Simulation summary

gaseous CpH, name: cyclopentadiene | binary-encounter-Bethe (BEB) theory on G0W0 levels//ωB97X-D3(BJ) (remark: not checked against measurements) | electron-impact ionization rate constant (Maxwellian EEDF, Te = 2 eV) 4.2e-16 m³/s | electron-impact ionization rate constant (Maxwellian EEDF, Te = 3 eV) 2.9e-15 m³/s | electron-impact ionization rate constant (Maxwellian EEDF, Te = 5 eV) 1.8e-14 m³/s | electron-impact ionization rate constant (Maxwellian EEDF, Te = 10 eV) 8.8e-14 m³/s
gaseous CdH2, name: cadmium dihydride | binary-encounter-Bethe (BEB) theory on G0W0 levels//ωB97X-D3(BJ) (remark: not checked against measurements) | electron-impact ionization rate constant (Maxwellian EEDF, Te = 2 eV) 1.7e-16 m³/s | electron-impact ionization rate constant (Maxwellian EEDF, Te = 3 eV) 1.4e-15 m³/s | electron-impact ionization rate constant (Maxwellian EEDF, Te = 5 eV) 8.4e-15 m³/s | electron-impact ionization rate constant (Maxwellian EEDF, Te = 10 eV) 4.1e-14 m³/s
gaseous WF5Cl, name: chloropentafluorotungsten | binary-encounter-Bethe (BEB) theory on G0W0 levels//ωB97X-D3(BJ) (remark: not checked against measurements) | electron-impact ionization rate constant (Maxwellian EEDF, Te = 2 eV) 5.2e-17 m³/s | electron-impact ionization rate constant (Maxwellian EEDF, Te = 3 eV) 7.6e-16 m³/s | electron-impact ionization rate constant (Maxwellian EEDF, Te = 5 eV) 7.8e-15 m³/s | electron-impact ionization rate constant (Maxwellian EEDF, Te = 10 eV) 5.8e-14 m³/s
gaseous GaMe2(vinyl), name: dimethyl(vinyl)gallium | binary-encounter-Bethe (BEB) theory on G0W0 levels//ωB97X-D3(BJ) (remark: not checked against measurements) | electron-impact ionization rate constant (Maxwellian EEDF, Te = 2 eV) 4e-16 m³/s | electron-impact ionization rate constant (Maxwellian EEDF, Te = 3 eV) 3.3e-15 m³/s | electron-impact ionization rate constant (Maxwellian EEDF, Te = 5 eV) 2.1e-14 m³/s | electron-impact ionization rate constant (Maxwellian EEDF, Te = 10 eV) 1.1e-13 m³/s
gaseous CH2Ph, name: benzyl radical | binary-encounter-Bethe (BEB) theory on G0W0 levels//ωB97X-D3(BJ) (remark: not checked against measurements) | electron-impact ionization rate constant (Maxwellian EEDF, Te = 2 eV) 7.4e-16 m³/s | electron-impact ionization rate constant (Maxwellian EEDF, Te = 3 eV) 4.7e-15 m³/s | electron-impact ionization rate constant (Maxwellian EEDF, Te = 5 eV) 2.6e-14 m³/s | electron-impact ionization rate constant (Maxwellian EEDF, Te = 10 eV) 1.2e-13 m³/s
gaseous Pt(OAc), name: (acetato)platinum | binary-encounter-Bethe (BEB) theory on Hartree-Fock orbitals with an ωB97M-V threshold (remark: not checked against measurements; its ionization threshold is unsure) | electron-impact ionization rate constant (Maxwellian EEDF, Te = 2 eV) 3.9e-16 m³/s | electron-impact ionization rate constant (Maxwellian EEDF, Te = 3 eV) 2.9e-15 m³/s
gaseous Sn(NHMe)(NEtMe), name: (ethylmethylamido)(methylamido)tin | binary-encounter-Bethe (BEB) theory on Hartree-Fock orbitals with an ωB97M-V threshold (remark: not checked against measurements) | electron-impact ionization rate constant (Maxwellian EEDF, Te = 2 eV) 9.8e-16 m³/s | electron-impact ionization rate constant (Maxwellian EEDF, Te = 3 eV) 6e-15 m³/s | electron-impact ionization rate constant (Maxwellian EEDF, Te = 5 eV) 3.2e-14 m³/s
gaseous MoMe3, name: trimethylmolybdenum | binary-encounter-Bethe (BEB) theory on G0W0 levels//ωB97X-D3(BJ) (remark: not checked against measurements) | electron-impact ionization rate constant (Maxwellian EEDF, Te = 2 eV) 9.5e-16 m³/s | electron-impact ionization rate constant (Maxwellian EEDF, Te = 3 eV) 5.9e-15 m³/s | electron-impact ionization rate constant (Maxwellian EEDF, Te = 5 eV) 3.1e-14 m³/s | electron-impact ionization rate constant (Maxwellian EEDF, Te = 10 eV) 1.4e-13 m³/s